{"formula": "Al3Pd4Si", "sg": "R3", "xc": "r²SCAN", "plasma energy [eV]": 4.55, "Fermi velocity vF (rms) [×10⁵ m/s]": 7.61, "electrical resistivity times electron MFP [×10⁻¹⁶ Ω m²]": 18.9, "ωp,min [eV]": 4.51, "maximum plasma energy ħω_p [eV]": 4.63, "resistivity–mean free path product along the best axis [×10⁻¹⁶ Ω m²]": 18.3}
{"formula": "Ir4MoNb3", "sg": "Pmmm", "xc": "r²SCAN", "plasma energy [eV]": 6.25, "Fermi velocity vF (rms) [×10⁵ m/s]": 5.73, "electrical resistivity times electron MFP [×10⁻¹⁶ Ω m²]": 7.82, "ωp,min [eV]": 5.48, "maximum plasma energy ħω_p [eV]": 6.83, "resistivity–mean free path product along the best axis [×10⁻¹⁶ Ω m²]": 6.89}
{"formula": "PdIrLa3", "sg": "C2/m", "xc": "r²SCAN", "plasma energy [eV]": 2.46, "Fermi velocity vF (rms) [×10⁵ m/s]": 2.93, "electrical resistivity times electron MFP [×10⁻¹⁶ Ω m²]": 25.8, "ωp,min [eV]": 2.24, "maximum plasma energy ħω_p [eV]": 2.77, "resistivity–mean free path product along the best axis [×10⁻¹⁶ Ω m²]": 21.1}
{"formula": "Zr2Si2TeS", "sg": "P4mm", "xc": "r²SCAN", "plasma energy [eV]": 2.38, "Fermi velocity vF (rms) [×10⁵ m/s]": 6.15, "electrical resistivity times electron MFP [×10⁻¹⁶ Ω m²]": 55.9, "ωp,min [eV]": 0.54, "maximum plasma energy ħω_p [eV]": 2.90, "resistivity–mean free path product along the best axis [×10⁻¹⁶ Ω m²]": 38.1}
{"formula": "NiNb4P", "sg": "P4/mcc", "xc": "r²SCAN", "plasma energy [eV]": 2.87, "Fermi velocity vF (rms) [×10⁵ m/s]": 2.58, "electrical resistivity times electron MFP [×10⁻¹⁶ Ω m²]": 16.4, "ωp,min [eV]": 2.58, "maximum plasma energy ħω_p [eV]": 3.38, "resistivity–mean free path product along the best axis [×10⁻¹⁶ Ω m²]": 12.0}
{"formula": "InRh3Mg3", "sg": "R-3m", "xc": "r²SCAN", "plasma energy [eV]": 4.18, "Fermi velocity vF (rms) [×10⁵ m/s]": 6.33, "electrical resistivity times electron MFP [×10⁻¹⁶ Ω m²]": 18.6, "ωp,min [eV]": 3.94, "maximum plasma energy ħω_p [eV]": 4.30, "resistivity–mean free path product along the best axis [×10⁻¹⁶ Ω m²]": 17.8}
{"formula": "Al7Ag2YLa2", "sg": "R-3m", "xc": "r²SCAN", "plasma energy [eV]": 3.38, "Fermi velocity vF (rms) [×10⁵ m/s]": 5.32, "electrical resistivity times electron MFP [×10⁻¹⁶ Ω m²]": 24.8, "ωp,min [eV]": 2.93, "maximum plasma energy ħω_p [eV]": 3.58, "resistivity–mean free path product along the best axis [×10⁻¹⁶ Ω m²]": 21.9}
{"formula": "Ru6Zr5Sb", "sg": "Immm", "xc": "r²SCAN", "plasma energy [eV]": 2.74, "Fermi velocity vF (rms) [×10⁵ m/s]": 3.35, "electrical resistivity times electron MFP [×10⁻¹⁶ Ω m²]": 24.6, "ωp,min [eV]": 2.03, "maximum plasma energy ħω_p [eV]": 3.25, "resistivity–mean free path product along the best axis [×10⁻¹⁶ Ω m²]": 18.2}
{"formula": "Al5Ru4Fe", "sg": "P4/mmm", "xc": "r²SCAN", "plasma energy [eV]": 4.87, "Fermi velocity vF (rms) [×10⁵ m/s]": 4.79, "electrical resistivity times electron MFP [×10⁻¹⁶ Ω m²]": 11.5, "ωp,min [eV]": 3.54, "maximum plasma energy ħω_p [eV]": 5.42, "resistivity–mean free path product along the best axis [×10⁻¹⁶ Ω m²]": 9.16}
{"formula": "ordered YGe0.5Si0.5", "sg": "Pmc21", "xc": "r²SCAN", "plasma energy [eV]": 3.64, "Fermi velocity vF (rms) [×10⁵ m/s]": 5.13, "electrical resistivity times electron MFP [×10⁻¹⁶ Ω m²]": 19.5, "ωp,min [eV]": 2.29, "maximum plasma energy ħω_p [eV]": 5.27, "resistivity–mean free path product along the best axis [×10⁻¹⁶ Ω m²]": 9.50}
{"formula": "In2ZnLa3", "sg": "P-3m1", "xc": "r²SCAN", "plasma energy [eV]": 2.63, "Fermi velocity vF (rms) [×10⁵ m/s]": 2.92, "electrical resistivity times electron MFP [×10⁻¹⁶ Ω m²]": 27.3, "ωp,min [eV]": 2.58, "maximum plasma energy ħω_p [eV]": 2.72, "resistivity–mean free path product along the best axis [×10⁻¹⁶ Ω m²]": 25.0}
{"formula": "SnAgLi2", "sg": "Fm-3m", "xc": "r²SCAN", "plasma energy [eV]": 7.20, "Fermi velocity vF (rms) [×10⁵ m/s]": 10.9, "electrical resistivity times electron MFP [×10⁻¹⁶ Ω m²]": 10.5}
{"formula": "Al12IrSc4", "sg": "Im-3m", "xc": "r²SCAN", "plasma energy [eV]": 3.42, "Fermi velocity vF (rms) [×10⁵ m/s]": 5.43, "electrical resistivity times electron MFP [×10⁻¹⁶ Ω m²]": 24.0}
{"formula": "PtAcGeO6", "sg": "P312", "xc": "r²SCAN", "plasma energy [eV]": 0.54, "Fermi velocity vF (rms) [×10⁵ m/s]": 0.91, "electrical resistivity times electron MFP [×10⁻¹⁶ Ω m²]": 165, "spin polarization of the current [%]": -100}
{"formula": "AuCaSr2", "sg": "Cmcm", "xc": "r²SCAN", "plasma energy [eV]": 3.10, "Fermi velocity vF (rms) [×10⁵ m/s]": 3.73, "electrical resistivity times electron MFP [×10⁻¹⁶ Ω m²]": 21.4, "ωp,min [eV]": 2.40, "maximum plasma energy ħω_p [eV]": 3.61, "resistivity–mean free path product along the best axis [×10⁻¹⁶ Ω m²]": 17.1}
{"formula": "InAu3Ba4", "sg": "Pmm2", "xc": "r²SCAN", "plasma energy [eV]": 2.84, "Fermi velocity vF (rms) [×10⁵ m/s]": 4.20, "electrical resistivity times electron MFP [×10⁻¹⁶ Ω m²]": 27.6, "ωp,min [eV]": 1.53, "maximum plasma energy ħω_p [eV]": 3.51, "resistivity–mean free path product along the best axis [×10⁻¹⁶ Ω m²]": 18.4}
{"formula": "Zn3Y2Ca", "sg": "P4/mmm", "xc": "r²SCAN", "plasma energy [eV]": 3.96, "Fermi velocity vF (rms) [×10⁵ m/s]": 4.50, "electrical resistivity times electron MFP [×10⁻¹⁶ Ω m²]": 14.9, "ωp,min [eV]": 3.38, "maximum plasma energy ħω_p [eV]": 4.23, "resistivity–mean free path product along the best axis [×10⁻¹⁶ Ω m²]": 13.4}
{"formula": "Mn6O11F", "sg": "C2", "xc": "r2SCAN+U", "plasma energy [eV]": 1.92, "Fermi velocity vF (rms) [×10⁵ m/s]": 3.48, "electrical resistivity times electron MFP [×10⁻¹⁶ Ω m²]": 48.8, "ωp,min [eV]": 1.25, "maximum plasma energy ħω_p [eV]": 2.48, "resistivity–mean free path product along the best axis [×10⁻¹⁶ Ω m²]": 32.7}
{"formula": "ZnIrB", "sg": "P21/m", "xc": "r²SCAN", "plasma energy [eV]": 3.87, "Fermi velocity vF (rms) [×10⁵ m/s]": 4.65, "electrical resistivity times electron MFP [×10⁻¹⁶ Ω m²]": 16.8, "ωp,min [eV]": 2.77, "maximum plasma energy ħω_p [eV]": 4.49, "resistivity–mean free path product along the best axis [×10⁻¹⁶ Ω m²]": 13.4}
{"formula": "GaRh2YGe", "sg": "I4mm", "xc": "r²SCAN", "plasma energy [eV]": 4.89, "Fermi velocity vF (rms) [×10⁵ m/s]": 6.74, "electrical resistivity times electron MFP [×10⁻¹⁶ Ω m²]": 14.5, "ωp,min [eV]": 4.09, "maximum plasma energy ħω_p [eV]": 6.19, "resistivity–mean free path product along the best axis [×10⁻¹⁶ Ω m²]": 9.33}
{"formula": "ordered Mg0.5Zn0.5Ga2", "sg": "P-1", "xc": "r²SCAN", "plasma energy [eV]": 4.90, "Fermi velocity vF (rms) [×10⁵ m/s]": 8.22, "electrical resistivity times electron MFP [×10⁻¹⁶ Ω m²]": 18.1, "ωp,min [eV]": 4.14, "maximum plasma energy ħω_p [eV]": 5.65, "resistivity–mean free path product along the best axis [×10⁻¹⁶ Ω m²]": 14.4}
{"formula": "Ag4MgSr", "sg": "F-43m", "xc": "r²SCAN", "plasma energy [eV]": 5.20, "Fermi velocity vF (rms) [×10⁵ m/s]": 6.26, "electrical resistivity times electron MFP [×10⁻¹⁶ Ω m²]": 13.0}
{"formula": "Sc3Co7Ni2", "sg": "R-3m", "xc": "r²SCAN", "plasma energy [eV]": 3.45, "Fermi velocity vF (rms) [×10⁵ m/s]": 2.59, "electrical resistivity times electron MFP [×10⁻¹⁶ Ω m²]": 13.2, "ωp,min [eV]": 3.43, "maximum plasma energy ħω_p [eV]": 3.49, "resistivity–mean free path product along the best axis [×10⁻¹⁶ Ω m²]": 13.1}
{"formula": "Y3SbTe2", "sg": "Immm", "xc": "r2SCAN+rVV10", "plasma energy [eV]": 4.70, "Fermi velocity vF (rms) [×10⁵ m/s]": 7.22, "electrical resistivity times electron MFP [×10⁻¹⁶ Ω m²]": 16.8, "ωp,min [eV]": 4.32, "maximum plasma energy ħω_p [eV]": 5.07, "resistivity–mean free path product along the best axis [×10⁻¹⁶ Ω m²]": 15.2}
{"formula": "LuPdAs", "sg": "P-62m", "xc": "r²SCAN", "plasma energy [eV]": 1.38, "Fermi velocity vF (rms) [×10⁵ m/s]": 3.72, "electrical resistivity times electron MFP [×10⁻¹⁶ Ω m²]": 103, "ωp,min [eV]": 1.11, "maximum plasma energy ħω_p [eV]": 1.80, "resistivity–mean free path product along the best axis [×10⁻¹⁶ Ω m²]": 62.5}
{"formula": "ScMnSr2Se5", "sg": "Cmc21", "xc": "r2SCAN+rVV10", "plasma energy [eV]": 1.19, "Fermi velocity vF (rms) [×10⁵ m/s]": 2.51, "electrical resistivity times electron MFP [×10⁻¹⁶ Ω m²]": 89.7, "ωp,min [eV]": 0.43, "maximum plasma energy ħω_p [eV]": 1.78, "resistivity–mean free path product along the best axis [×10⁻¹⁶ Ω m²]": 39.7}
{"formula": "Sc3PtGa3", "sg": "C2/m", "xc": "r²SCAN", "plasma energy [eV]": 2.92, "Fermi velocity vF (rms) [×10⁵ m/s]": 3.56, "electrical resistivity times electron MFP [×10⁻¹⁶ Ω m²]": 22.2, "ωp,min [eV]": 1.96, "maximum plasma energy ħω_p [eV]": 4.01, "resistivity–mean free path product along the best axis [×10⁻¹⁶ Ω m²]": 12.8}
{"formula": "CuPd4Ta", "sg": "C2/m", "xc": "r²SCAN", "plasma energy [eV]": 4.06, "Fermi velocity vF (rms) [×10⁵ m/s]": 4.74, "electrical resistivity times electron MFP [×10⁻¹⁶ Ω m²]": 14.9, "ωp,min [eV]": 3.91, "maximum plasma energy ħω_p [eV]": 4.28, "resistivity–mean free path product along the best axis [×10⁻¹⁶ Ω m²]": 12.9}
{"formula": "BaLaMg2Rh", "sg": "P4/mmm", "xc": "r²SCAN", "plasma energy [eV]": 3.82, "Fermi velocity vF (rms) [×10⁵ m/s]": 5.28, "electrical resistivity times electron MFP [×10⁻¹⁶ Ω m²]": 18.1, "ωp,min [eV]": 3.65, "maximum plasma energy ħω_p [eV]": 4.13, "resistivity–mean free path product along the best axis [×10⁻¹⁶ Ω m²]": 15.4}
{"formula": "Sr2Mg3Zn4", "sg": "Cmce", "xc": "r²SCAN", "plasma energy [eV]": 3.66, "Fermi velocity vF (rms) [×10⁵ m/s]": 5.04, "electrical resistivity times electron MFP [×10⁻¹⁶ Ω m²]": 20.0, "ωp,min [eV]": 3.35, "maximum plasma energy ħω_p [eV]": 4.02, "resistivity–mean free path product along the best axis [×10⁻¹⁶ Ω m²]": 17.1}
{"formula": "ZnPd3La2", "sg": "Fmmm", "xc": "r²SCAN", "plasma energy [eV]": 3.53, "Fermi velocity vF (rms) [×10⁵ m/s]": 3.96, "electrical resistivity times electron MFP [×10⁻¹⁶ Ω m²]": 17.0, "ωp,min [eV]": 3.00, "maximum plasma energy ħω_p [eV]": 3.89, "resistivity–mean free path product along the best axis [×10⁻¹⁶ Ω m²]": 13.5}
{"formula": "MgBa2SbO6", "sg": "R-3m", "xc": "r²SCAN", "plasma energy [eV]": 1.14, "Fermi velocity vF (rms) [×10⁵ m/s]": 1.26, "electrical resistivity times electron MFP [×10⁻¹⁶ Ω m²]": 49.9, "ωp,min [eV]": 0.71, "maximum plasma energy ħω_p [eV]": 1.30, "resistivity–mean free path product along the best axis [×10⁻¹⁶ Ω m²]": 38.8}